First-principles data

When diffusion of interstitial N in ditungsten carbide [P-31m] (stable site: N in place of C, C pushed out, fastest path inside the (001) plane, 1 bar partial pressure of N2, dilute, no compound forming) is calculated with r2SCAN+rVV10 + harmonic transition-state theory on rescaled r2SCAN geometries and vibrations (remark: not checked against measurements; the lowest interstitial has a host atom off its site, which may take a high barrier to reach; in the undisturbed crystal it would dissolve less, bind to vacancies more strongly and perhaps move faster; one saddle of the network is mostly a move of host atoms, with an assumed prefactor; reaching this path from the most stable site may cost more), the base-10 logarithm of the permeability in atoms per meter per second at 100 °C is -7.3, the base-10 logarithm of the permeability in atoms per meter per second at 400 °C is 3.6 and the base-10 logarithm of the permeability in atoms per meter per second at 800 °C is 8.7.
When diffusion of interstitial He in cobalt [Fm-3m] (ferromagnetic, P(He) = 1 bar, hypothetical dilute solution without compound precipitation) is calculated with r2SCAN + harmonic transition-state theory on rescaled RPBE geometries and vibrations (remark: not checked against measurements; this functional tends to overestimate metals' moments), the base-10 logarithm of the permeability in atoms per meter per second at 100 °C is -51.8, the base-10 logarithm of the permeability in atoms per meter per second at 400 °C is -21.2 and the base-10 logarithm of the permeability in atoms per meter per second at 800 °C is -7.0.
When diffusion of interstitial N in vanadium disilicide [P6_222] (direction of maximum diffusivity, lying in (001), in 1 bar NH3 + 1 bar H2, extrapolated from the dilute limit ignoring compound formation) is calculated with RPBE + harmonic transition-state theory on rescaled r2SCAN geometries and vibrations (remark: not checked against measurements), the base-10 logarithm of the permeability in atoms per meter per second at 100 °C is -20.3, the base-10 logarithm of the permeability in atoms per meter per second at 400 °C is -1.0 and the base-10 logarithm of the permeability in atoms per meter per second at 800 °C is 8.2.
We ran r2SCAN + harmonic transition-state theory on diffusion of interstitial Ar in AlIr [Pm-3m] (Ar partial pressure 1 bar, ideal dilute solution model, compounds not considered) (remark: not checked against measurements; the real crystal is probably full of vacancies, unlike this ideal one; the small cell strains the interstitial, raising its energy; the small cell strains the saddle, raising its energy) and found that its base-10 logarithm of the permeability in atoms per meter per second at 100 °C is -194.7, its base-10 logarithm of the permeability in atoms per meter per second at 400 °C is -101.0 and its base-10 logarithm of the permeability in atoms per meter per second at 800 °C is -57.6.
We ran PBEsol + harmonic transition-state theory on rescaled r2SCAN geometries and vibrations on diffusion of interstitial Br in pentatitanium trisilicide [P6_3/mcm] (∥ [001] (fastest axis), P_HBr = P_H2 = 1 bar, dilute behavior assumed, formation of compound phases excluded) (remark: not checked against measurements; one saddle of the network is mostly a move of host atoms, with an assumed prefactor) and found that its base-10 logarithm of the permeability in atoms per meter per second at 100 °C is -20.3, its base-10 logarithm of the permeability in atoms per meter per second at 400 °C is -4.1 and its base-10 logarithm of the permeability in atoms per meter per second at 800 °C is 3.4.
We ran r2SCAN+rVV10 + harmonic transition-state theory on rescaled r2SCAN geometries and vibrations on diffusion of interstitial N in titanium carbide [Fm-3m] (N on the C sublattice in equilibrium, displaced C ejected, ambient 1 bar of N2, dilute-limit, compound formation neglected) (remark: not checked against measurements; the lowest interstitial has a host atom off its site, which may take a high barrier to reach; in the undisturbed crystal it would dissolve less, bind to vacancies much more strongly and perhaps move faster) and found that its base-10 logarithm of the permeability in atoms per meter per second at 100 °C is -36.9, its base-10 logarithm of the permeability in atoms per meter per second at 400 °C is -12.5 and its base-10 logarithm of the permeability in atoms per meter per second at 800 °C is -1.0.
When diffusion of interstitial O in cobalt disilicide [Fm-3m] (P_H2O = P_H2 = 1 bar, hypothetical dilute solution with compound formation suppressed) is calculated with PBEsol + harmonic transition-state theory on rescaled r2SCAN geometries and vibrations (remark: not checked against measurements; one saddle of the network is mostly a move of host atoms, with an assumed prefactor; one hop wasn't confirmed by a DFT saddle, so a barrier may be higher), the base-10 logarithm of the permeability in atoms per meter per second at 100 °C is -12.2, the base-10 logarithm of the permeability in atoms per meter per second at 400 °C is 2.5 and the base-10 logarithm of the permeability in atoms per meter per second at 800 °C is 9.5.
We ran r2SCAN + harmonic transition-state theory on diffusion of interstitial P in tantalum carbide [Fm-3m] (P on the C sublattice in equilibrium, displaced C ejected, ambient 1 bar of P2, dilute-limit, compound formation neglected) (remark: not checked against measurements; the small cell strains the interstitial, raising its energy; the small cell strains the saddle, raising its energy; reaching this path from the most stable site may cost more) and found that its base-10 logarithm of the permeability in atoms per meter per second at 100 °C is -104.1, its base-10 logarithm of the permeability in atoms per meter per second at 400 °C is -49.9 and its base-10 logarithm of the permeability in atoms per meter per second at 800 °C is -24.8.
When diffusion of interstitial P in platinum dialuminide [Fm-3m] (P on the Pt sublattice in equilibrium, displaced Pt ejected, ambient 1 bar of P2, dilute-limit, compound formation neglected) is calculated with RPBE + harmonic transition-state theory on rescaled r2SCAN geometries and vibrations (remark: not checked against measurements; the lowest interstitial has a host atom off its site, which may take a high barrier to reach; in the undisturbed crystal it would dissolve less, bind to vacancies much more strongly and perhaps move faster; reaching this path from the most stable site may cost more; beyond the dilute limit, so only a formal value), the base-10 logarithm of the permeability in atoms per meter per second at 100 °C is -1.1, the base-10 logarithm of the permeability in atoms per meter per second at 400 °C is 7.5 and the base-10 logarithm of the permeability in atoms per meter per second at 800 °C is 11.6.
When diffusion of interstitial Br in platinum [Fm-3m] (P_HBr = P_H2 = 1 bar, hypothetical dilute solution with compound formation suppressed) is calculated with r2SCAN+rVV10 + harmonic transition-state theory on rescaled r2SCAN geometries and vibrations (remark: not checked against measurements; run without spin, though r2SCAN would give the crystal moments; the small cell strains the interstitial, raising its energy; the small cell strains the saddle, raising its energy), the base-10 logarithm of the permeability in atoms per meter per second at 100 °C is -88.8, the base-10 logarithm of the permeability in atoms per meter per second at 400 °C is -41.7 and the base-10 logarithm of the permeability in atoms per meter per second at 800 °C is -19.7.